DFT results

compound & space group & system & method & result \\
\hline
AgAl$_5$TiW$_2$ & Fmm2 & (010) face, 6.7 Å film & r2SCAN+rVV10 & average DOS within approximately ±0.2 eV of the Fermi level 0.787 states/eV per atom \\
Al$_6$Co$_2$Rh$_3$Ru & P4/mmm & neutral vacant Rh site (next to 8 Al, 2 Co and 4 Rh), 48-atom cell, from the pure elements & DFT-PBEsol & E$_f$ 2.52 eV \\